Calculated properties

According to r2SCAN+rVV10, monoclinic KSe4Tl2U (space group P2/m, no. 10) has a largest local spin moment inside an integration sphere of 1.43 Bohr magnetons.